{"formula": "AgPdAuO4", "sg": "Imma", "xc": "r2SCAN+SOC", "r2SCAN gap with the coupling [eV]": 0.23}
{"formula": "NpCd₂TlO₆", "sg": "R3, No. 146", "xc": "r2SCAN+SOC", "r2SCAN gap with the coupling [eV]": 0.52}
{"formula": "Y₃O₃Se", "sg": "R-3, No. 148", "xc": "r2SCAN+SOC", "r2SCAN gap with the coupling [eV]": 0.67}
{"formula": "Li₆H₄O", "sg": "Cmcm, No. 63", "xc": "r2SCAN+SOC", "r2SCAN gap with the coupling [eV]": 4.29}